F-covered Ir(100) at a coverage of 10.2 F atoms/nm², starting from the clean surface, reaction 1/2 F2(g) → F(surface), surface unit cell of 1.18 nm²
functional: r²SCAN+rVV10
remark: this method missed its lab check
mean reaction energy (from zero up to this coverage): -2.85 eV
mean reaction energy (from 6.8 per nm² up to this coverage): -2.58 eV

RuAl(110) slab, initially bare, with O surface coverage of 8.0 atoms per square nanometre, reaction 1/2 O2(g) → O(surface), surface unit cell of 1.00 nm²
functional: RPBE//r²SCAN+rVV10
remark: r2SCAN+rVV10 missed its lab check; a rebuilt layer, which a real surface needn't reach; r2SCAN+rVV10's magnetism here may be an artefact
mean reaction energy (from 4.0 per nm² up to this coverage): -3.09 eV

Cl-covered Pd(100) at a coverage of 13.2 Cl atoms/nm², starting from the clean surface, reaction Cl(g) → Cl(surface), surface unit cell of 1.21 nm²
functional: r²SCAN+rVV10
remark: this method missed its lab check; a rebuilt layer, which a real surface needn't reach; its electronic state is in doubt; r2SCAN+rVV10's magnetism here may be an artefact
mean reaction energy (from zero up to this coverage): -2.79 eV

initially bare 4H-SiC(11-20), after adsorbing 0.9 S per nm², reaction H2S(g) → S(surface) + H2(g), 1.07 nm² cell
functional: HSE06//r²SCAN+rVV10
remark: r2SCAN+rVV10 missed its lab check on metals
mean reaction energy (from zero up to this coverage): -1.02 eV

HF/β-Si₃N₄(0001) (reconstructed, initially bare, HF coverage 4.7 nm⁻²), reaction HF(g) → HF(surface, split or whole), surface unit cell of 1.50 nm²
functional: r²SCAN+rVV10
remark: not checked against measurements; a rebuilt layer, which a real surface needn't reach; its edge-sharing tetrahedra may be unusually reactive
mean reaction energy (from zero up to this coverage): -4.14 eV
mean reaction energy (from 2.7 per nm² up to this coverage): -4.11 eV

O-covered Ag(111) at a coverage of 4.6 O atoms/nm², starting from the clean surface, reaction 1/2 O2(g) → O(surface), surface unit cell of 0.86 nm²
functional: RPBE//r²SCAN+rVV10
remark: r2SCAN+rVV10 missed its lab check; a rebuilt layer, which a real surface needn't reach
mean reaction energy (from zero up to this coverage): -0.07 eV
mean reaction energy (from 3.5 per nm² up to this coverage): -0.20 eV

initially bare α-Al2O3(1-102), after adsorbing 0.8 HF per nm², reaction HF(g) → HF(surface, split or whole), 1.22 nm² cell
functional: HSE06//r²SCAN+rVV10
remark: not checked against measurements
mean reaction energy (from zero up to this coverage): -1.98 eV

F-substituted (3.0 N per nm², 3 F per N removed) GaN(101̄0) with one F atop each top Ga and one H atop each top N, reaction N(surface) + 3/2 F2(g) → 3 F(surface) + 1/2 N2(g), surface unit cell of 0.99 nm²
functional: RPBE//r²SCAN+rVV10
remark: not checked against measurements; a rebuilt layer, which a real surface needn't reach
mean reaction energy (from zero up to this coverage): -7.94 eV